formula, symmetry, case, method, remark, result
Si4C3Ge, P-43m, "+3% biaxial strain in the (001) plane, other dimensions held", DFT (PBEsol), "doubtful: the k-mesh, or the interpolation on it, may be too coarse", "near-Fermi-level density of states (DOS, window half-width ≈ 0.2 eV) 0.138 states/eV per atom"
Sr2BiH2, I4/mmm, on the lattice of Sr2BiF2, hybrid DFT (HSE06), -, "near-Fermi-level density of states (DOS, window half-width ≈ 0.2 eV) 0.132 states/eV per atom"
Zr₃C₂N, I4/mmm, -, DFT (r2SCAN), -, "near-Fermi-level density of states (DOS, window half-width ≈ 0.2 eV) 0.208 states/eV per atom; intraband plasma frequency ωp (isotropic average) 5.389 eV; ωp (basal plane) 5.439 eV; intraband plasma energy for polarisation parallel to the c axis 5.288 eV; bulk resistivity × MFP, directional mean 14.08 10⁻¹⁶ Ω m²; product of resistivity and electron mean free path in the ab plane 13.80 10⁻¹⁶ Ω m²"
tin germanide SnGe₄, R3m, 1.5 GPa, DFT (LDA), -, "near-Fermi-level density of states (DOS, window half-width ≈ 0.2 eV) 0.035 states/eV per atom"
Sc₂PN, P4/mmm, -, hybrid DFT (HSE06), -, "near-Fermi-level density of states (DOS, window half-width ≈ 0.2 eV) 0.037 states/eV per atom"
Zr₄PtAg intermetallic, P4/mmm, -, hybrid DFT (HSE06), -, "near-Fermi-level density of states (DOS, window half-width ≈ 0.2 eV) 0.409 states/eV per atom"
IrBaSiO₆, P312, uniaxial [11-20] strain of -1%, DFT (PBEsol), -, "near-Fermi-level density of states (DOS, window half-width ≈ 0.2 eV) 0.615 states/eV per atom; spin polarisation of the electronic states near the Fermi level 28.08 %; highest spin moment of any atom 0.560 μ_B"
zirconium niobium tungsten germanide ZrNbW₂Ge₂, P4mm, -, DFT (PBEsol), -, "near-Fermi-level density of states (DOS, window half-width ≈ 0.2 eV) 0.624 states/eV per atom; intraband plasma frequency ωp (isotropic average) 4.309 eV; ωp (basal plane) 4.752 eV; intraband plasma energy for polarisation parallel to the c axis 3.245 eV; bulk resistivity × MFP, directional mean 12.37 10⁻¹⁶ Ω m²; product of resistivity and electron mean free path in the ab plane 10.69 10⁻¹⁶ Ω m²"